Calculated properties

Si(111) with a single hydrogen atom chemisorbed on each first-layer silicon atom, etch step (*Si)Ge(OH)3 + HCl(g) → *SiH + GeCl(OH)3(g) (HCl breaking the last Ge-Si back bond), 1.15 nm² cell | HSE06-D3(BJ)//r2SCAN+rVV10 (remark: not checked against measurements) | pre-reaction adsorption energy (negative = favorable): -0.44 eV | net energy change from isolated reactants to isolated products: 0.05 eV | reaction energy ΔE_r (free reactants to adsorbed products, desorption excluded): -0.32 eV | desorption energy E_des of the volatile product: 0.36 eV
hydroxylated (101) surface of α-cristobalite SiO2, 4.9 OH nm⁻², all single silanols, reaction O-H* + SiMe3(NHSiMe3) → O-SiMe3* + SiMe3(NH2) (first ligand exchange), 1.63 nm² cell | HSE06-D3(BJ)//r2SCAN+rVV10 (remark: not checked against measurements) | adsorption energy prior to reaction, negative for binding: -1.01 eV | E(separated products) − E(separated reactants): -0.79 eV | energy of reaction from isolated reactants to isolated products, at the best site identified: -0.89 eV | E(adsorbed products) − E(separated reactants), before desorption: -1.39 eV | desorption energy of the gas-phase product: 0.60 eV
clean InP(001)-(2×4) with surface heterodimers, reaction Zn(CH3)2(g) → ZnCH3* + CH3* (dissociative adsorption; ZnCH3 goes to the P atom and CH3 to the In atom) at the two atoms of one dimer (bare In and bare P), 2.77 nm² cell | r2SCAN+rVV10 (remark: not checked against measurements) | adsorption energy prior to reaction, negative for binding: -0.60 eV | reaction energy relative to the separated reactants: -1.17 eV
clean GaN(10-10), etch step *GaCl + HCl(g) → *GaCl-Cl + H (on 1 N) (HCl splitting its H-Cl bond; once the site has reacted with 1 HCl), 0.99 nm² cell | HSE06-D3(BJ)//r2SCAN+rVV10 (remark: not checked against measurements) | pre-reaction adsorption energy (negative = favorable): -0.79 eV
β-Si3N4(0001) with 6.0 NH2 and 6.0 NH per nm², reaction N-AlMeCl* + NH3 → N-AlCl(NH2)* + CH4 (co-reactant's ligand exchange; following N-H* + AlMe2Cl → N-AlMeCl* + CH4; the grafted Al is bonded to one N and two NH2 of the surface), 1.50 nm² cell | RPBE//r2SCAN+rVV10 (remark: not checked against measurements) | adsorption energy prior to reaction, negative for binding: -0.14 eV | E(separated products) − E(separated reactants): -0.92 eV | E(adsorbed products) − E(separated reactants), before desorption: -0.85 eV | desorption energy of the gas-phase product: -0.07 eV
anatase TiO2(101) fluorinated to 10.3 F per nm², ligand transfer F* + SiCl4 → Cl* + SiFCl3, which hands Cl to a top Ti atom (originally bonded to 4 O and 2 F), 1.16 nm² cell | RPBE//r2SCAN+rVV10 (remark: not checked against measurements) | pre-reaction adsorption energy, negative for a bound state: 0.25 eV | energy of reaction between the separated reactants and the separated products: -0.15 eV | energy of the adsorbed products relative to the separated reactants, before desorption: 0.15 eV | desorption energy of the volatile product: -0.29 eV
clean m-HfO2(-111), etch step Cl2(g) → Cl (on 1 Hf and 1 O) + Cl (on 1 Hf) (Cl2 breaking its Cl-Cl bond), 1.31 nm² cell | rev-vdW-DF2//r2SCAN+rVV10 (remark: not checked against measurements) | pre-reaction adsorption energy, negative for a bound state: -0.66 eV | reaction energy from the separated reactants to the product: -0.68 eV
dimerized Si0.5Ge0.5(100)-(2×1) with all dimer atoms singly capped by chlorine, etch step (*Ge)2SiCl2 + HCl(g) → (*Ge)SiCl3 + *GeH (HCl breaking the Si-Ge back bond; once the site has reacted with 1 Cl2), at the Si that starts bonded to Cl at 2.03, Cl at 2.09, Ge at 2.37 and Ge at 2.43 Å, whose 2.37 Å bond breaks, 1.22 nm² cell | RPBE//r2SCAN+rVV10 (remark: not checked against measurements; includes the strain of a crowded layer; one random arrangement of the alloy) | pre-reaction adsorption energy (negative = favorable): 0.09 eV | product energy relative to the separated reactants at the best site found: -0.29 eV
hydroxylated monoclinic ZrO2(-111), with 4.5 bridging OH per nm², reaction O-Zr(C5H5)(NMe2)2* + O3 → O-Zr(NMe2)2(C5H5O3)* (oxidant's insertion; following O-H* + ZrCp(NMe2)3 → O-Zr(C5H5)(NMe2)2* + HNMe2; the grafted Zr is bonded to two O of the surface), 1.33 nm² cell | HSE06-D3(BJ)//r2SCAN+rVV10 (remark: not checked against measurements; an electron probably moves on adsorption; the surface has already gained unpaired spins) | adsorption energy prior to reaction, negative for binding: -1.13 eV
clean Cu(100), etch step HCl(g) → Cl (on 4 Cu) + H (on 2 Cu) (HCl breaking its H-Cl bond), 1.01 nm² cell | RPBE//r2SCAN+rVV10 (remark: not checked against measurements) | pre-reaction adsorption energy, negative for a bound state: 0.16 eV | reaction energy from the separated reactants to the product: -0.79 eV
otherwise H-covered 4H-SiC(0001) with bilayer steps, reaction H(g) + SiH2Cl* → SiH2* + HCl(g) (abstraction by a radical) at a surface C atom at a step's edge, a neighbouring C bears H, 2.62 nm² cell | RPBE//r2SCAN+rVV10 (remark: not checked against measurements) | adsorption energy prior to reaction, negative for binding: -0.04 eV
clean Ge(001)-2×1, reaction BH3(g) → BH2* + H* (dissociative adsorption) at neighbouring atoms of two dimers in one row (bare Ge and bare Ge), 2.56 nm² cell | RPBE//r2SCAN+rVV10 (remark: not checked against measurements) | adsorption energy prior to reaction, negative for binding: -0.88 eV | reaction energy relative to the separated reactants: -0.57 eV